formula & system & functional & remark & E$_{IS}$ relative to neutral site + H$_{2}$O(g) [eV] \\
\hline
V_O defect in the interface region of GeO$_{2}$ on Ge(001) & 1.9 Å into the amorphous GeO2 from interface 1, total charge 0, reaction: Ge-Ge + H2O → Ge-OH + H-Ge & HSE06 & one path at one site in one model; may include a change elsewhere in the stack; not checked against measurements & -0.13 \\